{"compound": "Na2ZnGe2Se6", "space_group": "I4/mcm", "system": "structure relaxed with r2SCAN+rVV10", "method": "G0W0 from HSE06", "computed minimum vertical gap between the valence and conduction bands [eV]": 3.17}
{"compound": "gadolinium dicarbide", "space_group": "I4/mmm", "method": "r2SCAN", "E_f [eV atom⁻¹]": -0.3, "observed": "formation enthalpy = -25 kcal/mol (298 K)"}